Computed values

r2SCAN-D4/SMD//B3LYP-D4 gives the aqueous-phase reaction of HF2⁻ with Ge(GeH3)(OH)2-GeH3 (Ge cluster model) that breaks the Ge-Ge bond (direct mechanism with no adduct intermediate, 2 additional explicit waters, etchant concentration 1 mol/L) (remark: this method missed its lab check; the change with temperature is unreliable; ωB97M-V's barriers for Ge and SiGe are far above those from measured etch rates) a log10 of the Eyring rate constant per bond (s⁻¹) at 80 °C and 1 M etchant of -4.7.
harmonic transition-state theory on RPBE//rev-vdW-DF2 gives the reaction Al(C2H5)(acac)* → Al(C2H5)* + acac* on Al-terminated NiAl(100) (acac: acetylacetonate) (remark: the saddle has no imaginary mode on a rigid slab) a log10 of the forward rate constant in s⁻¹ at 200 °C of 6.8, a log10 of the forward rate constant in s⁻¹ at 300 °C of 8.0, a log10 of the forward rate constant in s⁻¹ at 400 °C of 8.9 and a log10 of the reverse rate constant in s⁻¹ at 300 °C, per site at unit coverages of 5.6.
PBEsol on r2SCAN+rVV10 geometries predicts that an isolated slab with 5 metal-atom layers built from bulk ferroelectric Pca21 ZrO2 in the (101) orientation (polar along c, both faces bare) (remark: not checked against measurements; it may have no barrier to the lower form; only metastable) has a vacuum level (VL) offset of the +P face with respect to the −P face of -1.28 eV.
DFT-HSE06 gives Sc on Ga's site next to a vacancy of N in wurtzite GaN in P63mc (charge +2, spin 1/2, about Cs symmetry, nucleus: Sc with 3 N at 2.02 to 2.05 Å, part of the defect and with the most spin) (remark: transition-metal guests' couplings missed their lab check) a ⁴⁵Sc principal hyperfine coupling constant (smallest in magnitude) of 149 MHz, an intermediate-magnitude principal value of the ⁴⁵Sc hyperfine tensor of 149 MHz, a principal ⁴⁵Sc hyperfine coupling constant (largest in magnitude) of 207 MHz and a ⁴⁵Sc hyperfine A_iso (core-polarization term) of -8.95 MHz.
DFT-r2SCAN predicts that an O atom (bonded to 2 Ga and 1 Zn; 2.86 Å from the defect) at an O vacancy with one H 2.9 Å away (charge -1; as H on metal; the missing O was bonded to 1 In, 1 Ga and 2 Zn; the metals nearest to the vacant site are Ga at 1.7 Å, In at 1.9 Å, Zn at 2.2 Å, Zn at 2.3 Å and In at 3.6 Å) in amorphous In-Ga-Zn-O (In:Ga:Zn = 3:2:1) (remark: not checked against measurements; a learned potential made the glass; it may ionize in a larger cell; metals trap two of the electrons, and in HSE06 such forms are almost never as stable as charge +1; without the cell's charged background, about 0.2 eV higher per unit of positive charge; with the core hole its sign may differ) has an initial-state chemical shift of the O 1s binding energy from its mean in the defect-free film of 0.20 eV and an initial-state oxygen 1s core-electron binding energy minus that of the same atom without the defect of -0.10 eV.
r2SCAN on r2SCAN+rVV10 geometries predicts that a C atom (in C2H5; bonded to 3 H and C; one of 2 alike) of the adsorbed product of the step ZnEt* → Zn* + Et* (earlier: ZnEt2 dissociates at its bond to Et) on clean TiN(100) (adsorbed at an areal density of 0.86/nm²) (remark: the product may have lower forms) has a C Bader charge (ground state) of 0.15 e, a C Bader charge (core-hole state, incl. hole charge) of -1.09 e, a change in adsorbate Bader electron population from the ground state to the core-hole state (overestimates electron transfer) of 0.50 and a range (max − min) of C 1s shifts over like atoms in the initial-state approximation of 0.06 eV.
RPBE at r2SCAN's lattice gives a complex of oxygen in an interstitial position and oxygen in an interstitial position (O_{i}–O_{i}) in zinc-blende Si0.5Ge0.5 (an ordered alloy, charge 0, Cs symmetry, local vibrational mode: the highest of 7, mainly a stretch of Si-O) a vibrational wavenumber in the harmonic approximation using a cell with 64 sites and a single k point of 920 cm⁻¹.
LAK on r2SCAN geometries gives an O atom (bonded to 3 In and 1 Zn; 2.63 Å from the defect) at an O vacancy holding one H (charge +1; as H on metal; the missing O was bonded to 4 In and 1 Zn; nearest metals Zn at 2.1 Å, In at 2.3 Å, In at 2.3 Å, In at 2.5 Å and In at 2.7 Å) in amorphous indium zinc oxide with an atomic In:Zn ratio of 2:1 (remark: such values missed their lab check; a learned potential made the glass; the sign means little, as η is near 1) an electric quadrupole coupling constant C_Q of the O-17 nucleus of 1.02 MHz.
optB88-vdW//rev-vdW-DF2 predicts that SiHI2* → SiI2* + H* on N-precovered, Si-terminated Mo3Si(110) (14.8 N/nm²) (lateral cell area: 1.35 nm²) (remark: not checked against measurements; the surface itself rearranges; the layer rearranges into a lower form than its reference; the layer has a lower arrangement that the search missed; may include a further rebuilding of the surface; the products may have a lower form, or attract) has a ΔE_rxn (species adsorbed separately) of 0.58 eV.
ωB97M-V/SMD//B3LYP-D4 gives the Sn-O bond-breaking step in the wet etch of Sn(OH)3-OSi(OH)3 (cluster model of Sn silicate) by aqueous HF with H3O⁺ (3 additional explicit water molecules, 1 M preassociated etchant, incoming ligand binds to the metal first) (remark: this method missed its lab check; the metal has fewer neighbors than in many solids, so may react far more easily than its film; the metal may hold too few waters; ωB97M-V's barriers on metals are below measured ones; forms with a further bridge, which can be much lower, were left out) an activation free energy at 25 °C (largest rise from the reactants or any earlier minimum) of 61.7 kJ/mol and a per-bond log10 TST rate (rate in s⁻¹) for 1 M preassociated etchant at T = 25 °C of 2.0.
DFT-r2SCAN gives Ru at the Σ17 (410)[001] symmetric tilt grain boundary in fcc Cu (substituting on the most compressed Cu site, one solute atom per 0.79 nm²) (remark: this method missed its lab check) an E_seg relative to a substitutional site in bulk Cu (negative if bound) of 0.56 eV.
HSE06 on r2SCAN+rVV10 geometries gives polar orthorhombic (Pca21) ZrO2 with Al on 3.12% of the cation sites and V on 3.12% of the cation sites (mechanically free, single SQS configuration Zr30AlVO64, uniform polarization flip, spacer layers turn polar and polar layers turn into spacers) (remark: not checked against measurements) a ferroelectric switching barrier of 19.3 meV per formula unit.